First-principles data

HSE06-D3(BJ)//r2SCAN+rVV10 gives the reaction Cl* + Si3H8 → SiH3* + SiH2(SiH3)Cl on Cl-terminated Si(100)-(2×1), one Cl per surface dimer atom (1.18 nm² cell) (remark: r2SCAN+rVV10 missed its lab check on barriers; a higher saddle may lie on the way; a lower path may exist; other bonds change too; the saddle covers only part of the step) a surface reaction barrier starting from the adsorbed state of 1.55 eV and an ETS relative to the separated reactants of 1.14 eV.
optB88-vdW//r2SCAN+rVV10 gives the reaction [C4H9S]* + MoCl5 → Cl* + [C4H9S]MoCl4 at a full inhibitor layer of butanethiol (bound by BuSH → C4H9S* + H*; 3.6 per nm²) on bare CoSi2(111), ending in a Si-Co-Si trilayer (1.10 nm² cell) (remark: not checked against measurements; the adsorbed precursor is ionized, so this holds only at about one per cell) a surface reaction barrier starting from the adsorbed state of 1.93 eV.
rev-vdW-DF2//r2SCAN+rVV10 predicts that the reaction Ru(dmpd)2 → Ru(dmpd)* + dmpd* (Ru(dmpd)2 = bis(2,4-dimethylpentadienyl)ruthenium) on amorphous Al2O3 with 7.2 OH per nm² (2.22 nm² cell) (remark: r2SCAN+rVV10 missed its lab check on barriers; a higher saddle may lie on the way; an approximate top, which may be no true saddle; one patch of a glass that a learned potential made; other bonds change too; the slab has a lower form) has a surface reaction barrier starting from the adsorbed state of 2.92 eV and an ETS relative to the separated reactants of 1.91 eV.
HSE06-D3(BJ)//r2SCAN+rVV10 gives the reaction N-H* + Hf(NEtMe)4 → N-Hf(NEtMe)3* + HNEtMe (Hf(NEtMe)4 = tetrakis(ethylmethylamido)hafnium) on α-cristobalite SiO2(101) with 4.9 NH2 per nm² (1.63 nm² cell) (remark: r2SCAN+rVV10 missed its lab check on barriers; the slab has a lower form; the surface is metastable, as it has a lower form) a surface reaction barrier starting from the adsorbed state of 0.44 eV and an ETS relative to the separated reactants of -0.52 eV.
optB88-vdW//r2SCAN+rVV10 predicts that the reaction C5H7N2* + H2 → IMe + H* at a full inhibitor layer of 1,3-dimethylimidazol-2-ylidene (bound by IMe → C5H7N2* + ½ H2; 3.4 per nm²) on bare W(110) (1.48 nm² cell) (remark: r2SCAN+rVV10 missed its lab check on layers' densities and losses; the saddle may be that of another motion) has a surface reaction barrier starting from the adsorbed state of 0.46 eV, an ETS relative to the separated reactants of 0.40 eV and a largest on-path barrier, referenced to a local minimum along the path of 1.07 eV.
optB88-vdW//r2SCAN+rVV10 gives the reaction Ru(acac)2(CO)2 → Ru(acac)(CO)2* + acac* (Ru(acac)2(CO)2 = bis(acetylacetonato)dicarbonylruthenium) on a-TiO2 with a surface OH coverage of 4.1 per nm² (1.46 nm² cell) (remark: r2SCAN+rVV10 missed its lab check on barriers; a lower, reacted state exists; one patch of a glass that a learned potential made; the saddle may be that of another motion) a surface reaction barrier starting from the adsorbed state of 0.62 eV.
optB88-vdW//r2SCAN+rVV10 predicts that the reaction Ru(EtCp)(NC4H4) → C11H12NRu* + H* (by C-H scission, on the surface's metal atoms; Ru(EtCp)(NC4H4) = (ethylcyclopentadienyl)(pyrrolyl)ruthenium) at a full inhibitor layer of aniline (bound by aniline → C6H6N* + ½ H2; 4.5 per nm²) on bare TiN(100) surface (1.78 nm² cell) (remark: not checked against measurements; from a constrained structure, not a true saddle; its electronic state is in doubt; the inhibitors move aside, over an unknown barrier) has a surface reaction barrier starting from the adsorbed state of 4.81 eV.
r2SCAN+rVV10 gives the reaction Si-H* + HfCp(NMe2)3 → Si-NMe2* + HfH(C5H5)(NMe2)2 (HfCp(NMe2)3 = (cyclopentadienyl)tris(dimethylamido)hafnium) on 4H-SiC(0001), with one H on each top Si atom (0.98 nm² cell) (remark: this method missed its lab check on barriers; on the hexagonally stacked one of this polytype's two terraces) a surface reaction barrier starting from the adsorbed state of 2.83 eV and an ETS relative to the separated reactants of 2.23 eV.